First-principles data

We ran r2SCAN+rVV10 on dicarbonyl(cyclopentadienyl)(ethyl)ruthenium adsorbed on clean C54-TiSi2(001) (lateral cell area: 1.57 nm²) (remark: includes a rearrangement of the surface; the adsorbed molecule has a nearly broken bond; the slab has a lower form) and found that its dipole moment change per cell upon adsorption (positive end outward = positive) is 0.26 e Å, its change in work function upon adsorption is -0.31 eV, its zero-point energy (ZPE) contribution to the adsorption energy is -0.03 eV and its entropy change on adsorption (harmonic approximation, 250 °C, 1 bar) is -276 J/(mol K). We ran r2SCAN+rVV10 on pyridine adsorbed on a free sheet of graphene (adsorbed as the whole molecule, 0.77 per square nanometre) and found that its smallest interatomic distance between non-bonded adsorbate C and surface C atoms is 3.29 Å. When a shorted capacitor of polar (Pca21) Hf0.5Zr0.5O2 (001) between W(110) electrodes (8 cation planes thick, ordered alloy, bcc W strained to fit the film, abrupt single-domain model, polarization counted from cubic fluorite, with La in place of all the outermost cations and 1/2 O removed for each outermost cation at its top interface, polarized toward the top interface) is calculated with RPBE on r2SCAN+rVV10 geometries (remark: not checked against measurements), the E⊥ in the film (normal to the film plane, negative if opposing P) is 0.4 MV/cm. When Sn substituting for Sb in zinc-blende aluminum antimonide (charge state -1) is calculated with DFT (r2SCAN), the off-center displacement of Sn is 0.01 Å. When missing O atom near the interface of amorphous Al2O3 with amorphous InGaZnO4 (0.4 Å into the amorphous Al2O3 from interface 2, total charge +1, reaction: H in the O vacancy → the vacancy + H on a nearby anion) is calculated with HISS + transition-state theory with a kT/h prefactor (remark: one path at one site in one model; not checked against measurements), the log10(k_forward [s⁻¹]), ZPE included, at 125 °C is -6.6 and the log10(k_forward [s⁻¹]), ZPE included, at 400 °C is 1.6. When a 5-layer stack of BN in Ab Bc Ca Ac Ca stacking (bottom-up stacking notation, uppercase anions) is calculated with r2SCAN+rVV10 (remark: not checked against measurements), the calculated Eg is 4.61 eV. We ran r2SCAN+SOC on D022 TaNi3 (I4/mmm) (remark: not checked against measurements) and found that its electron-phonon interaction constant lambda is 0.159, its transport e-ph coupling strength in the a direction, λtr,a is 0.166, its transport electron-phonon coupling constant λtr along c is 0.172 and its logarithmic average phonon frequency ω_log is 19.8 meV. When a Ga atom (neighbours O at 1.84, 1.84, 1.85 and 1.85 Å; nearest metal Ga at 3.00 Å; 4.59 Å from the defect) at an O vacancy (charge +1; the missing O was bonded to 3 Ga; nearest metals Ga at 1.7 Å, Ga at 1.8 Å, Ga at 2.1 Å, Ga at 3.1 Å and Ga at 3.1 Å) in amorphous Ga2O3 is calculated with HSE06 on r2SCAN geometries (remark: a learned potential made the glass; this form is never the stable one in HSE06), the local s spin magnetization inside the PAW sphere is 0.006 electrons, the p component of the local spin magnetization in the PAW sphere is 0.004 electrons and the net spin of d character in the atom's projector augmented-wave sphere is 0.001 electrons. We ran ωB97M-V/SMD//B3LYP-D4 with no outer waters on the aqueous conversion of [Zn(C2H3N3)2(H2O)4]²⁺ (octahedral, singlet, ligand bound by 2 ring N, protonated at ring N ×2) to [Zn(C2H3N3)2(H2O)3]²⁺ (trigonal bipyramidal, singlet, ligand bound by 2 ring N, protonated at ring N ×2) (balanced by liquid water; ligand, in any protonation state: 1,2,4-triazole) (remark: not checked against measurements) and found that its ΔG° at 25 °C is -1.5 kJ/mol. When the gas-phase dissociative electron attachment e⁻ + ZnEt2(SMe2) → ZnEt(SMe2)⁻ (as loosely held pieces) + C2H5 is calculated with ωB97M-V//ωB97X-D3(BJ) (remark: not checked against measurements), the thermochemical reaction threshold ΔE(0 K) is 2.08 eV. When the reaction OH* + EtOH → OEt* + H2O (EtOH = ethanol) on OH-terminated amorphous HfO2 (6.7 OH nm⁻²) (1.19 nm² surface unit cell, gas-phase pressure of 10 Pa) is calculated with transition-state theory on HSE06-D3(BJ)//r2SCAN+rVV10 (remark: r2SCAN+rVV10 missed its lab check on sticking probabilities; one patch of a glass that a learned potential made), the log10 of the site-normalized net reaction rate in s⁻¹ at 150 °C, with competing channels neglected is 4.5, the log10 of the site-normalized net reaction rate in s⁻¹ at 250 °C, with competing channels neglected is 4.4, the log10 of the site-normalized net reaction rate in s⁻¹ at 350 °C, with competing channels neglected is 4.2 and the log10 of the site-normalized net reaction rate in s⁻¹ at 450 °C, with competing channels neglected is 3.8. We ran DFT (r2SCAN) on an O vacancy holding one H in amorphous In-Ga-Zn oxide (In:Ga:Zn = 3:2:1) (charge +1, with H bonded to Ga at 1.75 Å, In at 2.16 Å, In at 2.36 Å, and 2.44 Å from the nearest O) (remark: a learned potential made the glass; this method's wavenumbers just missed their lab check) and found that its maximum harmonic vibrational wavenumber of H is 1204 cm-1 and its Bader atomic charge of H is -0.48 e. We ran DFT (r2SCAN) on a perfect crystal of hcp Ru (pulled normal to (10-12) at 0 K with the lateral lattice held and no shear, in its smallest cell, which allows no slip) and found that its mean lateral stress (at the highest normal stress, tension positive) is 21.0 GPa. When a free-standing 0.75 nm thick (001) film of TiSi (Pnma) (12 atomic layers, both faces Si/Ti-terminated and cut 1.13 Å above the next Si/Ti layer) is calculated with DFT (r2SCAN), the g(EF), electronic density of states per atom at the Fermi level is 0.570 states/(eV atom). When an O atom (bonded to 1 Ga and 2 Zn; 3.28 Å from the defect) at an O vacancy holding one H (charge +1; as H on metal; the missing O was bonded to 1 In and 3 Zn; nearest metals Zn at 1.9 Å, Zn at 1.9 Å, Zn at 2.3 Å, In at 2.4 Å and Ga at 3.6 Å) in amorphous InGaZnO4 generated with a cooling rate of 270 K/ps is calculated with HSE06 on r2SCAN geometries (remark: such values missed their lab check; a learned potential made the glass), the ¹⁷O quadrupole coupling C_Q (eQV_zz/h) is 3.87 MHz. We ran ωB97M-V//ωB97X-D3(BJ) on gaseous BF2Br (name: bromodifluoroborane) and found that its bromine 4p content of the orbital vacated by vertical electron removal is 94 % and its r.m.s. radius of the orbital that loses an electron on vertical ionisation is 1.3 Å.